First-principles data

Calculations on BaAg2Bi2 in P4/nmm, no. 129 with r2SCAN+rVV10 yield an ε″ (interband, 0.5 eV) of 25, an ε″ (interband, 0.75 eV) of 22, an ε″ (interband, 1 eV) of 14, an ε″ (interband, 1.25 eV) of 7.5, an ε″ (interband, 1.5 eV) of 6.0 and an ε″ (interband, 2 eV) of 15. Calculations on Ti5MoGa2 in P-4m2, no. 115 with DFT (r2SCAN) yield an ε″ (interband, 3 eV) of 16 and an ε″ (interband, 5 eV) of 8.8. With r2SCAN+rVV10, we obtain for La4AsSe3 in Cmmm, no. 65 an ε″ (interband, 3 eV) of 3.6 and an ε″ (interband, 5 eV) of 6.7. Calculations on YGaSi in I4_1md, no. 109 with DFT (r2SCAN) yield an ε″ (interband, 0.5 eV) of 72, an ε″ (interband, 0.75 eV) of 53, an ε″ (interband, 1 eV) of 34, an ε″ (interband, 1.25 eV) of 30, an ε″ (interband, 1.5 eV) of 28 and an ε″ (interband, 2 eV) of 22. Calculations on Sc6Ga5Al in Immm, no. 71 with DFT (r2SCAN) yield an ε″ (interband, 0.5 eV) of 13, an ε″ (interband, 0.75 eV) of 16, an ε″ (interband, 1 eV) of 23, an ε″ (interband, 1.25 eV) of 40, an ε″ (interband, 1.5 eV) of 39 and an ε″ (interband, 2 eV) of 27. With DFT (r2SCAN), we obtain for La2Ag3Zn2 in Cmcm an ε″ (interband, 3 eV) of 7.4 and an ε″ (interband, 5 eV) of 5.9. Calculations on BaIr5Si3 in Cmcm, no. 63 with DFT (r2SCAN) yield an ε″ (interband, 3 eV) of 14 and an ε″ (interband, 5 eV) of 6.3. With DFT (r2SCAN), we obtain for Ca3LaZn8 in P3m1, no. 156 an ε″ (interband, 0.5 eV) of 77, an ε″ (interband, 0.75 eV) of 51, an ε″ (interband, 1 eV) of 47, an ε″ (interband, 1.25 eV) of 40, an ε″ (interband, 1.5 eV) of 34 and an ε″ (interband, 2 eV) of 18. With DFT (r2SCAN), we obtain for Ca6Ga2N in Fm-3m an ε″ (interband, 3 eV) of 9.6 and an ε″ (interband, 5 eV) of 4.7. With r2SCAN+rVV10, we obtain for MgRh2Bi4 in R-3m an ε″ (interband, 3 eV) of 13 and an ε″ (interband, 5 eV) of 8.3. With DFT (r2SCAN), we obtain for Pt2RhIn in I-4m2, no. 119 an ε″ (interband, 0.5 eV) of 55, an ε″ (interband, 0.75 eV) of 40, an ε″ (interband, 1 eV) of 31, an ε″ (interband, 1.25 eV) of 35, an ε″ (interband, 1.5 eV) of 30 and an ε″ (interband, 2 eV) of 30. Calculations on CaTaRh2 in P4/mmm, no. 123 with DFT (r2SCAN) yield an ε″ (interband, 0.5 eV) of 24, an ε″ (interband, 0.75 eV) of 29, an ε″ (interband, 1 eV) of 39, an ε″ (interband, 1.25 eV) of 24, an ε″ (interband, 1.5 eV) of 17 and an ε″ (interband, 2 eV) of 13. Calculations on Cu2PdSi in Cmcm, no. 63 with DFT (r2SCAN) yield an ε″ (interband, 3 eV) of 10 and an ε″ (interband, 5 eV) of 6.7. Calculations on WNi6Zn in P4/mmm, no. 123 with DFT (r2SCAN) yield an ε″ (interband, 3 eV) of 19 and an ε″ (interband, 5 eV) of 6.9. With DFT (r2SCAN), we obtain for TmRuGa3 in Pm-3m an ε″ (interband, 3 eV) of 14 and an ε″ (interband, 5 eV) of 11. With DFT (r2SCAN), we obtain for Sr2Au3Zn4Al in P-4m2, no. 115 an ε″ (interband, 0.5 eV) of 66, an ε″ (interband, 0.75 eV) of 45, an ε″ (interband, 1 eV) of 34, an ε″ (interband, 1.25 eV) of 28, an ε″ (interband, 1.5 eV) of 23 and an ε″ (interband, 2 eV) of 16. Calculations on BaSrNb2O6 in P4/mmm, no. 123 with DFT (r2SCAN) yield an ε″ (interband, 0.5 eV) of 1.3, an ε″ (interband, 0.75 eV) of 0.39, an ε″ (interband, 1 eV) of 0.16, an ε″ (interband, 1.25 eV) of 0.07, an ε″ (interband, 1.5 eV) of 0.03 and an ε″ (interband, 2 eV) of 0.01. Calculations on HfZr2InB in P4/mmm, no. 123 with DFT (r2SCAN) yield an ε″ (interband, 0.5 eV) of 0.27, an ε″ (interband, 0.75 eV) of 1.1, an ε″ (interband, 1 eV) of 3.9, an ε″ (interband, 1.25 eV) of 9.6, an ε″ (interband, 1.5 eV) of 14 and an ε″ (interband, 2 eV) of 18. With DFT (r2SCAN), we obtain for Sc6Ru5Pd in Immm an ε″ (interband, 3 eV) of 13 and an ε″ (interband, 5 eV) of 13. Calculations on RhCu3Al6 in Pnnm, no. 58 with DFT (r2SCAN) yield an ε″ (interband, 3 eV) of 16 and an ε″ (interband, 5 eV) of 7.4. Calculations on TiCoB in Pnma, no. 62 with DFT (r2SCAN) yield an ε″ (interband, 3 eV) of 18 and an ε″ (interband, 5 eV) of 11. Calculations on LaNiRuSi2 in I-4m2 with DFT (r2SCAN) yield an ε″ (interband, 0.5 eV) of 37, an ε″ (interband, 0.75 eV) of 30, an ε″ (interband, 1 eV) of 28, an ε″ (interband, 1.25 eV) of 19, an ε″ (interband, 1.5 eV) of 17 and an ε″ (interband, 2 eV) of 16. With DFT (r2SCAN), we obtain for La2Ru2Si2C in C2/m, no. 12 an ε″ (interband, 0.5 eV) of 40, an ε″ (interband, 0.75 eV) of 31, an ε″ (interband, 1 eV) of 22, an ε″ (interband, 1.25 eV) of 19, an ε″ (interband, 1.5 eV) of 18 and an ε″ (interband, 2 eV) of 15. Calculations on BaCaPt2Ga4 in Amm2, no. 38 with DFT (r2SCAN) yield an ε″ (interband, 3 eV) of 9.9 and an ε″ (interband, 5 eV) of 5.5.